First-principles data

The (210) surface of rock-salt SrO (Fm-3m) (ending in half a plane of SrO over SrO) was studied in r2SCAN, where its height of occupied surface states above the valence-band maximum (VBM) equals 0.46 eV, its unoccupied surface-state position below the conduction band edge equals 0.81 eV and its isotropic surface stress f (tensile positive) equals 0.9 N/m. Within r2SCAN+rVV10 with HSE06 band edges, the Ba(K) defect in CsKZrS₃ (C2/c) (remark: further charges may be stable) is found to have an unpaired-spin count for q = +1 of 0.00 and an unpaired-spin count for q = 0 of 1. Se interstitial migration in ordered MgTe₀.₂Se₀.₈ (I4̄m2) (path: the easiest that leads in all three directions) was studied in r2SCAN+rVV10 on a learned potential's paths, where its migration barrier E_m for 3D percolation equals 0.74 eV. The Li(Ca) defect in NaCa₂Si₃O₈(OH) (P1̄) (Wyck. 2i, x/a = 0.36, y/b = 0.42, z/c = 0.15) was studied in r2SCAN with HSE06 band edges (remark: further charges may be stable), where its ZPL energy for electron capture by the 0 charge state equals 4.62 eV, its reorganisation energy λ for electron capture by a centre of charge 0 equals 1.43 eV, its mean phonon energy E_ph for capture of an electron by the 0 charge state equals 83 meV, its lower bound on the HR factor for electron capture at charge 0 equals 17.3, its classical activation energy for non-radiative electron capture by a centre of charge 0 equals 1.77 eV and its luminescence peak if a centre of charge 0 captures an electron radiatively equals 3.19 eV. Within r2SCAN, the (101) surface plane of BaSrHf₂O₆ (I4̄2m) (terminated by a half layer of BaO, with O beneath) is found to have an outward shift δz of outer Ba atoms with respect to mid-slab of 0.22 angstrom and an outward shift δz of outer O atoms with respect to mid-slab of -0.27 angstrom. AgGaTe2 (I-42d) was studied in r2SCAN+rVV10, where its minimum Ga–Te interatomic distance equals 2.63 angstrom and its minimum Ag–Te interatomic distance equals 2.77 angstrom. Within HSE06, the (010) surface of Ba(N3)Cl (P21/m) (ending in Ba(N3)Cl over Ba(N3)Cl, from the bulk band edges) is found to have a VBM depth below vacuum of 6.6 eV. Within HSE06, ThSe₂Br₂ (C2/m) is found to have a calculated E_g (monolayer) of 2.95 eV. A chemically disordered alloy of Bi₂S₁.₅Se₁.₅ (Pnma) was studied in r2SCAN+rVV10, where its heat of formation equals -0.4 eV atom⁻¹. Within HSE06, a chemically disordered alloy of (YₓSc₁₋ₓ)₂O₃ (x = 0.25) (Ia3̄) is found to have a calculated E_g of 5.8 eV. The Hᵢ defect in beta-magnesium molybdate (C2/m) was studied in HSE06, where its (+1/0) charge transition level above the VBM equals 3.49 eV, its (+1/0) charge transition level below the CBM equals 1.71 eV, its (0/-1) charge transition level above the VBM equals 5.13 eV and its (0/-1) charge transition level below the CBM equals 0.06 eV. Within r2SCAN+rVV10 with HSE06 band edges, the P(Si) defect in Cu₂SiTe₃ (Cc) (at the chemical potential limit most favorable to the defect) is found to have a defect formation energy at the valence band maximum (q = +1) of 2.05 eV and a defect formation energy at the valence band maximum (q = -1) of 1.88 eV. Within HSE06, the (W(In)–Vac(Ga)) defect complex in IGZO (InGaZnO₄) (P2/m) (ordered mixed crystal) (remark: W_In–v_Ga can rearrange into a lower defect; v_Ga can rearrange into a lower defect) is found to have an E_b (> 0 is attractive) for (W(In)-Vac(Ga)) (q = -1) from W(In) (q = +2) + Vac(Ga) (q = -3) of 2.24 eV. Within r2SCAN, the (101̄0) surface plane of Li₁₃Sn₅ (P3̄m1) (Li₄Sn₂-terminated, with Li₅Sn beneath) is found to have a work function of 3.5 eV. Within r2SCAN with HSE06 band edges, a vanadium interstitial in indium vanadate (InVO₄) (Cmcm) (at the chemical potential limit most favorable to the defect) is found to have a defect formation energy at the valence band maximum (q = +5) of -8.94 eV, a defect formation energy at the valence band maximum (q = +4) of -8.02 eV, a defect formation energy at the valence band maximum (q = +3) of -5.58 eV, a defect formation energy at the valence band maximum (q = +2) of -3.78 eV and a defect formation energy at the valence band maximum (q = +1) of -1.22 eV. A random alloy of LaV0.5Sc0.5O3 (Pnma) was studied in r2SCAN+U, where its mean atomic volume equals 13 Å3/atom.